First-principles data

r2SCAN with HSE06 band edges gives a cobalt interstitial defect (Co<sub>i</sub>) in HZO (No. 2) (atomically ordered alloy, each species in equilibrium with its pure elemental phase) (remark: a lower state may be missing; not checked against measurements) a formation energy with Fermi level in mid gap of 1.74 eV and a most stable charge with Fermi level in mid gap of 2 e. r²SCAN predicts that an In atom (bonded to 5 O at 2.00 to 2.25 Å) in In-Ga-Zn oxide (amorphous, 3:1:1 metal atomic ratio) (defect-free, melt-quenched sample 7) (remark: such values missed their lab check, which had only other elements; a learned potential made the glass) has a quadrupole coupling C_Q of ¹¹⁵In of -236 MHz and a field-gradient asymmetry η of 0.69. HSE06 on r2SCAN geometries predicts that an In atom (bonded to 6 O; to 5 O without the defect; 2.65 Å from the defect) at interstitial H (charge +1; as a hydroxyl; nearest metals In at 2.5 Å, In at 2.6 Å, In at 2.8 Å, Ga at 2.9 Å and In at 3.0 Å) in amorphous ternary oxide containing indium and gallium in a mole ratio of 2 to 1 (remark: such values missed their lab check, which had only other elements; a learned potential made the glass; includes a lasting rearrangement of the glass) has a quadrupole coupling C_Q of ¹¹⁵In of -223 MHz. harmonic transition-state theory on optB88-vdW//rev-vdW-DF2 gives SiClF<sub>2</sub>(ads) → SiClF(ads) + F(ads) on clean Si-terminated ZrSi<sub>2</sub>(021), axes c < a < b (remark: the same calculation in rev-vdW-DF2 missed its lab check on barriers) a log10 of the forward rate constant in s⁻¹ (200 °C) of 2.2, a log10 of the forward rate constant in s⁻¹ (300 °C) of 4.0, a log10 of the forward rate constant in s⁻¹ (400 °C) of 5.2 and a log10 of the backward rate constant in s⁻¹ (300 °C, per site at unit coverages) of 3.9. ωB97X-D3(BJ) predicts that the gas-phase proton-transfer reaction WH<sub>2</sub>Cl<sub>3</sub> + H<sub>2</sub> → WH<sub>3</sub>Cl<sub>2</sub> + HCl (remark: a structure keeps a stray imaginary mode) has an activation entropy at 298 K and 1 bar (from separated reactants, doublet path) of -133.4 J/(mol K) and a zero-point contribution to the activation enthalpy (from separated reactants, doublet path) of 11.1 kJ/mol. GGA-PBEsol predicts that Zn diffusion along the Σ17 (410)[001] symmetric tilt grain boundary in fcc Cu (remark: the same calculation in r2SCAN missed its lab check; may depend on the cell's width) has an activation energy in the easiest direction minus the bulk's of -1.34 eV and an activation energy in the easiest direction minus the bulk's, plus the segregation energy of -1.55 eV. LC-ωPBE-D3(BJ)/SMD//B3LYP-D4 with no outer waters and a literature proton hydration energy predicts that the acid dissociation [Co(C<sub>5</sub>H<sub>7</sub>O<sub>2</sub>)(H<sub>2</sub>O)<sub>4</sub>]²⁺ ⇌ [Co(C<sub>5</sub>H<sub>7</sub>O<sub>2</sub>)(OH)(H<sub>2</sub>O)<sub>3</sub>]⁺ + H⁺ in water (ligand, in any protonation state: acetylacetonate) (remark: the same calculation in ωB97M-V/SMD missed its lab check; the method's mean absolute error on like measurements is 4.1 log units) has a pKa at 25 °C of 1.2. r2SCAN+rVV10 predicts that the reaction Zr-O + H2S → Zr-SH + H-O of one molecule with one Zr-O bond in ZrO<sub>2</sub> (amorphous) (scission of a representative 2.04 Å bond, with 6 O around the attacked zirconium and 3 Zr around the leaving oxygen, whose other bonds lie 106° and 142° from it) (remark: a learned potential made the glass; the attacked bond doesn't fully break) has a calculated gap of the cell at Γ (at the transition state) of 3.61 eV and a calculated gap of the cell at Γ (in the product) of 3.38 eV. a collision-limit estimate on CCSD(T)//PBE0-D3(BJ) gives the gas-phase reaction TiCl(OMe)3 → Ti(OMe)3 + Cl (remark: not checked against measurements) a log10 of an upper bound on the high-pressure rate constant in s⁻¹ (200 °C) of -28.2, a log10 of an upper bound on the high-pressure rate constant in s⁻¹ (300 °C) of -20.1 and a log10 of an upper bound on the high-pressure rate constant in s⁻¹ (400 °C) of -14.5. RPBE//rev-vdW-DF2 gives the reaction AlCpI2* → AlCpI* + I* on Al-terminated Ni2Al3(10-11) an energy of the transition state relative to the gas-phase reactant of -1.21 eV. HSE06 (partly with r2SCAN force constants) + T-matrix and Boltzmann transport gives an iron interstitial defect (Fe<sub>i</sub>) in corundum (alumina) (defects with charge +1 and 3 unpaired electrons, no phonon scattering by free carriers, mean over crystal directions) (remark: the same calculation in r2SCAN missed its lab check on dopants that give free carriers; the defect's scattering is probably a little low; leaves out scattering by the defect's spin or reorientation) a threshold defect concentration (lowering the lattice thermal conductivity at 300 K by 10%) of 2.3e+19 cm⁻³ and a threshold defect concentration (lowering the lattice thermal conductivity at 300 K by 50%) of 3.6e+20 cm⁻³. RPBE gives He migration by the interstitial mechanism in Co (P63/mmc) (ferromagnetic, at the highest saddle for diffusion in three dimensions, He next to 3 Co) a shortest He-Co distance of 1.72 Å, a distance of He from the nearest ideal Co site of 1.46 Å and a length of He's hop of 1.47 Å. r2SCAN+rVV10 predicts that a single S adatom on bare InP(110) (remark: this method missed its lab check on barriers; probably depends on the cell's size) has a hopping diffusion barrier in the second easiest direction of 0.958 eV. r²SCAN predicts that O vacancy in amorphous In–Sc–O with a cation ratio In:Sc of 5:1 (remark: a learned potential made the glass; not checked against measurements; the RPA puts such levels lower in energy; leaves out sites that trap nothing; at some sites another trap is over 1 eV lower) has a standard deviation over sites of the transition level (+2/0) of 0.50 eV, a standard deviation over sites of the transition level (+2/0, after any downhill hop at each charge) of 0.36 eV and a standard deviation over sites of the transition level (+2/0, with both charges kept at one site) of 0.30 eV. HSE06 ΔSCF gives an O atom (bonded to 1 Si at 1.61 Å and 1 Al at 1.76 Å with an angle of 131°; 3.0 Å from the defect's centre; 0.2 Å into the amorphous Al2O3 from the interface) at a Si dangling bond (backed by two Si and one O) with P in place of the Si (charge -1; spin moment 1 μB; 0.8 Å into the Si from the interface) in a stack of Si(001)–Al<sub>2</sub>O<sub>3</sub> interface (remark: atoms' shifts narrowly missed their lab check; one small model of the interface; the mean of any spin-split line; includes a wider rearrangement of the stack) a core-level O 1s binding-energy shift (relative to the same atom without the defect) of -1.19 eV. rev-vdW-DF2//r2SCAN+rVV10 predicts that initially bare Nb(110), after adsorbing 4.3 I per nm² (0.92 nm² cell) (remark: r2SCAN+rVV10 missed its lab check on level shifts) has a work function of 3.91 eV and a change in work function from the unmodified surface of -0.81 eV. r²SCAN gives an O atom (bonded to 1 In and 2 Ga; 2.20 Å from the defect) at interstitial H (charge -1; as a hydroxyl; nearest metals Ga at 2.3 Å, Ga at 2.6 Å, Zn at 2.6 Å, Ga at 2.7 Å and In at 2.9 Å) in In-Ga-Zn oxide (amorphous, 3:2:1 metal atomic ratio) (remark: not checked against measurements; a learned potential made the glass; it may ionize in a larger cell; metals trap two of the electrons, and in HSE06 such forms are almost never as stable as charge +1; without the cell's charged background, about 0.2 eV higher per unit of positive charge; with the core hole its sign may differ) an initial-state O 1s binding-energy shift (relative to its element's mean in the defect-free film) of 0.39 eV and an initial-state O 1s binding-energy shift (relative to the same atom without the defect) of 0.13 eV. transition-state theory with Eckart tunneling on ωB97M-V//ωB97X-D3(BJ) gives gas-phase silyl group transfer between VCl<sub>4</sub> and Si<sub>2</sub>Cl<sub>6</sub> producing V(SiCl<sub>3</sub>)Cl<sub>3</sub> and SiCl<sub>4</sub> (remark: not checked against measurements) a log10 of the reaction probability per collision (100 °C, high-pressure limit) of -37.3, a log10 of the reaction probability per collision (200 °C, high-pressure limit) of -30.7, a log10 of the reaction probability per collision (300 °C, high-pressure limit) of -26.3 and a log10 of the reaction probability per collision (400 °C, high-pressure limit) of -23.2. rev-vdW-DF2//r2SCAN+rVV10 predicts that the reaction 1/2 N2(g) → N(surface) on RuAl(110) + 8.0 N/nm² (adsorbed on the bare surface) (surface area of 1.00 nm² per cell) (remark: r2SCAN+rVV10 missed its lab check; a rebuilt layer, which a real surface needn't reach; r2SCAN+rVV10's magnetism here may be an artefact) has a mean reaction energy (from zero up to this coverage) of -0.46 eV and a mean reaction energy (from 4.0 per nm² up to this coverage) of -0.15 eV. r2SCAN+rVV10 predicts that the band of the Ge-C stretch of CH3 bonded to Ge (one mode per cell) at the reacting site after the step SiH3CH3(g) → SiH3* + CH3* (at the two atoms of one dimer (bare Ge and bare Ge)) on H/Si(001)-(2×1) (fully covered apart from the reacting sites) (in-plane cell area of 2.4 nm²) (remark: the product may have lower forms) has a harmonic wavenumber of 568 cm-1 and a harmonic wavenumber with D in place of H of 522 cm-1. r2SCAN+rVV10 predicts that the etch step *Ga + *OH + HCl(g) + H2O(g) → *Ga-Cl + H2O(g) + H2O(g) (HCl turning OH into H2O, with H2O as the proton's relay) on hydroxylated β-Ga<sub>2</sub>O<sub>3</sub>(010) with 5.8 terminal and 5.8 bridging OH per nm² (simulation cell of 1.37 nm²) (remark: not checked against measurements; a better way to the gas may need less) has a desorption energy of both gaseous products of 2.09 eV. RPBE//rev-vdW-DF2 gives the reaction cyclo[C(CH)CHCHCHCH]* + O* → cyclo[C(C)CHCHCHCH]* + OH* on Rh(100) (remark: not checked against measurements) a reaction energy (each species adsorbed separately) of -0.17 eV. transition-state theory on rev-vdW-DF2//r2SCAN+rVV10 predicts that the reaction N-SiH2(NEt2)* + NH2 → N-SiH(NH2)(NEt2)* + H (ligand's substitution by a radical; following N-H* + SiH2(NEt2)2 → N-SiH2(NEt2)* + HNEt2; the grafted Si is bonded to one NH of the surface) on β-Si<sub>3</sub>N<sub>4</sub>(0001) bearing 6.0 NH<sub>2</sub> groups and 6.0 NH groups per nm² (A = 1.50 nm² per surface cell) (remark: not checked against measurements; a barrierless path may exist; a higher saddle may lie on the way; a lower path may exist) has a log10 of the rate of crossing the barrier in s⁻¹ (from the gas at 1 Torr, per free site, 100 °C) of 2.6, a log10 of the rate of crossing the barrier in s⁻¹ (from the gas at 1 Torr, per free site, 200 °C) of 2.6, a log10 of the rate of crossing the barrier in s⁻¹ (from the gas at 1 Torr, per free site, 300 °C) of 2.6 and a log10 of the rate of crossing the barrier in s⁻¹ (from the gas at 1 Torr, per free site, 400 °C) of 2.6. r2SCAN ΔSCF on r2SCAN+rVV10 geometries predicts that a surface Hf atom (bonded to 5 O, and to O of the adsorbate; 1.1 Å below the adsorbate-free surface's top heavy atom; one of 2 alike) beside intact adsorbed RuO4 on bare monoclinic HfO2(001) (coverage 0.95 per nm²) (remark: its lab check passed, but had no case like this; the surface is metastable, as it has a lower form; its calibration, in a metal, may not carry over; a bond of the surface opens; less sure for a transition metal in a compound) has a core-level Hf 4f7/2 binding energy (from the vacuum level of the adsorbate-free surface, calibrated to one measured line) of 22.09 eV.